formula, space group, functional, formation energy [eV per atom]
Li2CdI4, C2/m, PBEsol, -1.08